[PET-OMAD-S (machine-learned potential)] CaMgAg4Se8 (I-4) (remark: doubtful: the cell and its end members may not have kept one structure): energy of mixing ΔE_mix (reference states: CaAg2Se4 and MgAg2Se4, both in space group I41/a) = 2.767 meV per atom
[PBEsol+DMFT] MnS2 (R-3m): highest long-lived on-site d-electron moment in the paramagnetic (PM) phase = 2.913 μB, largest instantaneous d-electron local moment = 3.184 μB
[rVV10] STe5W3 (Cm): atomic volume = 26 Å³ per atom
[MS-B86bl] HfO4Pt (I4_1md): E_form = -1.8 eV atom⁻¹
[AM05+SOC] CuLaTe (P-6m2), same cell size and shape as LaPdTe: calculated E_g = 0.0 eV
[HSE06] AlPt5 (P-62m), same cell size and shape as Pt5In (remark: without LO-TO splitting): maximum zone-center phonon frequency (no LO-TO splitting) = 164 cm^-1
[HSEsol] AgBiCu (I4mm): DOS near E_F (about ±0.2 eV) = 0.248 states/eV per atom, mean magnitude of the group velocity on the Fermi surface = 12.55 10⁵ m/s
[optB88-vdW] BaBe2Sb2 (I4/mmm): calculated E_g = 0.0 eV
[r2SCAN] AlCdLuSe3Te (P1): conduction-band effective mass = 0.24 m0
[PBEsol+U] Pb2HfTiO6 (Cm): v_L (polycrystal) = 4.498 km/s, polycrystalline transverse sound velocity = 2.270 km/s, Debye temperature derived from elastic moduli = 313.7 K
[AM05] AlB2-type B2Ti: DOS near E_F (about ±0.4 eV) = 0.138 states/eV per atom
[HSE06] S3Se2Sn6Te (Cm): conduction-band effective mass = 0.20 m0
[HSE06] Hf2MnW3 (R-3m): DOS near E_F (about ±0.2 eV) = 0.361 states/eV per atom, isotropic shear modulus μ (Hill approximation) = 102.9 GPa, Hill-averaged Young's modulus = 269.1 GPa, elastic constant C11 = 387.3 GPa, elastic constant C12 = 170.1 GPa, elastic constant C13 = 156.7 GPa
[PET-MAD-S 1.6 (machine-learned potential)] Al3Hf2Zn (R-3m): E_form = -0.5 eV atom⁻¹
[PET-OMat-S (machine-learned potential)] CaLa2Ru (R-3m): atomic volume = 36 Å³ per atom
[PBEsol] BaO3Pb2 (C2/c): m_h* (harmonic average over directions) = 0.609 m0, isotropic shear modulus μ (Hill approximation) = 17.32 GPa, Hill-averaged Young's modulus = 45.29 GPa, ω_max(Γ) of the simulation cell = 503.2 cm^-1, Poisson's ratio from the Hill-averaged bulk and shear moduli = 0.307, v_L (polycrystal) = 2.814 km/s
[PBEsol] LaPtSb (P3m1) (remark: without LO-TO splitting): maximum zone-center phonon frequency (no LO-TO splitting) = 190 cm^-1
[HSE06] CsI6In2La (R3), -0.8% (0001) biaxial strain: calculated min. direct gap = 3.017 eV
[PBEsol] ordered Hg0.25Cd0.75Se0.5Te0.5 (Cmm2): atomic volume = 31 Å³ per atom
[HSE06] LuWO4 (P2/c), at 10 GPa: atomic volume = 11 Å³ per atom
[HSE06] CCrTa (P3m1): DOS near E_F (about ±0.2 eV) = 0.292 states/eV per atom, mean magnitude of the group velocity on the Fermi surface = 5.484 10⁵ m/s
[PET-OMat-S (machine-learned potential)] ordered Cd0.8Hg0.2Te (I-4m2): compression modulus = 34 GPa
[TASK] SrBeSbH (P3m1): calculated E_g = 2.2 eV
[PET-MAD-S 1.6+D3(BJ) (machine-learned potential)] PdPbF6 (R-3): E_form = -1.9 eV atom⁻¹